Computed values

With DFT (PBE), we obtain for IrCo2Ni (P3m1) (ε_[1-100] = -0.5%, uniaxial) an electronic density of states near the Fermi level (within about 0.2 eV) of 1.299 states/eV per atom, a spin polarization P close to the Fermi level of -24.78 %, a maximum spin magnetic moment on a single atom of 1.741 Bohr magnetons, an E(ε) − E(0) of 0.299 meV atom⁻¹ and an applied uniaxial stress (σ > 0 for tension) of -1.592 GPa.

Calculations on Se (Pm-3m) with PBE+D3 yield an electronic density of states near the Fermi level (within about 0.2 eV) of 0.492 states/eV per atom and an average vF of 16.14 10⁵ m/s.

Calculations on a sheet of ZrMoS4 (+0.5% biaxial strain in its plane) with DFT (PBEsol) yield an electronic density of states near the Fermi level (within about 0.2 eV) of 0.583 states/eV per atom, an E(ε) − E(0) of 0.565 meV atom⁻¹ and an avg. in-plane σ2D (tension > 0) of 0.655 N/m.

With r2SCAN+D3(BJ), we obtain for Cu (Fm-3m) (at 16 GPa) an electronic density of states near the Fermi level (within about 0.2 eV) of 0.267 states/eV per atom and an average vF of 11.83 10⁵ m/s.

Calculations on Hf3TiAlSi3 (Pm) with PW91 yield an electronic density of states near the Fermi level (within about 0.2 eV) of 0.421 states/eV per atom.

With DFT-LDA, we obtain for PtIr3SiGe3 (Pm) an electronic density of states near the Fermi level (within about 0.2 eV) of 0.302 states/eV per atom.

Calculations on a sheet of Ge2MnTe4 with DFT (PBEsol) yield an electronic density of states near the Fermi level (within about 0.2 eV) of 0.387 states/eV per atom, a spin polarization P close to the Fermi level of 27.02 % and a maximum spin magnetic moment on a single atom of 3.627 Bohr magnetons.

Calculations on CoFeNi (P3m1) with DFT (PBEsol) yield an electronic density of states near the Fermi level (within about 0.2 eV) of 1.247 states/eV per atom, an average vF of 2.427 10⁵ m/s, a spin polarization P close to the Fermi level of -63.83 % and a maximum spin magnetic moment on a single atom of 2.388 Bohr magnetons.

Calculations on ordered In0.5Al0.5Te (R-3m) (ε_[11-20] = +2.4%, uniaxial) with DFT (PBE) yield an electronic density of states near the Fermi level (within about 0.2 eV) of 0.195 states/eV per atom, an average vF of 6.671 10⁵ m/s, an E(ε) − E(0) of 2.122 meV atom⁻¹ and an applied uniaxial stress (σ > 0 for tension) of 0.955 GPa.

Calculations on BiRuO3 (R3c) (+2.4% uniaxial strain along [0001], other dimensions held) with r2SCAN meta-GGA yield an electronic density of states near the Fermi level (within about 0.2 eV) of 0.657 states/eV per atom, an E(ε) − E(0) of 1.731 meV atom⁻¹ and an applied uniaxial stress (σ > 0 for tension) of 2.316 GPa.

With DFT (PBEsol), we obtain for 2H-NbSe2 ((0001) plane strained biaxially by +1%) an electronic density of states near the Fermi level (within about 0.2 eV) of 0.919 states/eV per atom.

With SCAN, we obtain for MnP-type RuAs (ε_[001] = -3%, uniaxial) an electronic density of states near the Fermi level (within about 0.2 eV) of 0.873 states/eV per atom.

With LAK, we obtain for Cu2CdSnO4 (P-3m1) (+1.6% biaxial strain in the (11-20) plane) (remark: doubtful: the average over energy may be far from the value at the Fermi level itself, and can even change the other way) an electronic density of states near the Fermi level (within about 0.2 eV) of 0.569 states/eV per atom.

With RPBE, we obtain for TiWC (P3m1) an electronic density of states near the Fermi level (within about 0.2 eV) of 0.315 states/eV per atom and an average vF of 2.132 10⁵ m/s.

Calculations on B2 PdCu (Pm-3m) with r2SCAN meta-GGA (remark: doubtful) yield an electronic density of states near the Fermi level (within about 0.2 eV) of 0.587 states/eV per atom.

Calculations on NbTa2 (P-3m1) with PBEsol+SOC yield an electronic density of states near the Fermi level (within about 0.2 eV) of 1.326 states/eV per atom and an average vF of 4.408 10⁵ m/s.